Computed values

* AsMgNa (space group P4/nmm), uniaxial ε_[100] = -1.5%, ε_⊥ = 0: r²SCAN average nearest-neighbour interatomic distance 2.759 angstrom, d_min(Mg–first shell) 2.661 angstrom, maximum first-shell Mg–neighbour separation r_max 2.681 angstrom
* 10H-SZn (space group P63mc): DFT-LDA harmonic mean of the directional hole effective masses 0.359 m_e [measured: SZn (phase not stated): hole mass 0.59 m_e]
* trigonal Te (space group P3121), +3% biaxial strain parallel to (0001): PBE+D3(BJ) E_strain 7.058 meV/atom, average in-plane stress (σ_xx + σ_yy)/2 (tensile > 0) 1.115 GPa
* SnGeSi10 (space group Cm): GGA-PBE electron effective mass 0.27 m_e